Simulation summary

According to optB88-vdW//rev-vdW-DF2, CH<sub>3</sub>NHCH<sub>2</sub>CH<sub>2</sub>N(CH<sub>3</sub>)CH<sub>3</sub>(ads) → CH<sub>3</sub>N(CH<sub>3</sub>)CH<sub>2</sub>CH<sub>2</sub>NCH<sub>3</sub>(ads) + H(ads) on Si-terminated CoSi<sub>2</sub>(111) (remark: the same calculation in rev-vdW-DF2 missed its lab check) has an activation barrier from the adsorbed reactant of 0.80 eV and an energy of the transition state relative to the gas-phase reactant of -0.99 eV. According to rev-vdW-DF2, the reaction CH2OH* → CH2* + OH* on N/Ti-terminated TiN(100) (remark: this method missed its lab check) has an activation barrier from the adsorbed reactant of 0.79 eV. At the r²SCAN+rVV10//rev-vdW-DF2 level, detachment of the C(CH<sub>2</sub>CH<sub>2</sub>)CHCHCHCHCH ring from Ru(cyclo[C(CH<sub>2</sub>CH<sub>2</sub>)CHCHCHCHCH])(CH<sub>2</sub>CHCHCH<sub>2</sub>)* on Ru(10-15), with the ring and Ru(CH<sub>2</sub>CHCHCH<sub>2</sub>) both remaining adsorbed (remark: the same calculation in rev-vdW-DF2 missed its lab check; a bond is so stretched that an adsorbate may be little more than its pieces; the barrier may be too low, as DFT didn't follow the whole path) shows an activation barrier from the adsorbed reactant of 0.26 eV. At the RPBE//rev-vdW-DF2 level, the reaction CH4* → CH3* + H* on Al-terminated θ-CuAl2(001) precovered with 8.2 CH3 per nm² (simulation cell of 1.46 nm² in the surface plane) (remark: the surface itself rearranges) shows an activation barrier from the adsorbed reactant of 3.29 eV, an energy of the transition state relative to the gas-phase reactant of 3.34 eV and an energy of the transition state less that on the clean surface, both relative to the gas of 1.69 eV.